Computed values

Cd2 Hg1 S2 Se2 Zn1 (space group Aem2) / r2SCAN meta-GGA / density ρ: 5.768 g/cm³ / avg. NN distance rNN: 2.488 Å / cell parameter a: 8.382 Å / b-axis lattice constant: 8.270 Å / lattice parameter c: 11.84 Å / mean separation ⟨d⟩ between cadmium and its 4 closest neighbors: 2.594 Å